DFT results

Calculations on murdochite (Cu6O8Pb) with r²SCAN yield a largest atomic moment of 0.55 μB, a magnetisation of 0.00 T and a lead of parallel spins over the best other order of -79 meV per magnetic atom.